Calculated properties

formula; space group; system; theory; total spin-up minus spin-down population of the C atoms [electrons]; total spin-up minus spin-down population of the Cl atoms [electrons]; total spin-up minus spin-down population of the N atoms [electrons]; total spin-up minus spin-down population of the Si atoms [electrons]
4H-SiC; P63mc; Cl on C's site next to interstitial N, 4H polytype, charge -1, spin 1/2, on the hexagonal site of C, about Cs symmetry; DD-PBE0 on HSE06 geometries; 0.37; 0.01; 0.01; 0.61